DFT results

SrMg₆Si₂ (No. 123) by r²SCAN → reflectance at a wavelength of 450 nm 67 %, reflectance at a wavelength of 550 nm 69 %, reflectance at a wavelength of 633 nm 64 %, reflectance at a wavelength of 650 nm 63 %